Simulation summary

H_i defect in amorphous In-Sn-Zn oxide, cation ratio In:Sn:Zn = 1:1:1, realization no. 6 of the 150-atom cell by HISS + transition-state theory with r²SCAN prefactors (remark: a learned potential made the glass; the activation energy is too high, to judge by measurements on In-Ga-Zn oxides) → log10 of the defect's diffusivity in cm²/s (charge +1, at 100 °C) -22.1, log10 of the defect's diffusivity in cm²/s (charge +1, at 200 °C) -17.7, log10 of the defect's diffusivity in cm²/s (charge +1, at 300 °C) -14.8, log10 of the defect's diffusivity in cm²/s (charge +1, at 400 °C) -12.7